DFT results

Within rVV10, ZrVI6 [P-31m, trigonal] (remark: not the ground state) is found to have a stiffness matrix element C44 of 5.53 GPa, a max. atomic spin moment ms of 2.539 μB and a Hill-averaged Poisson ratio of 0.266.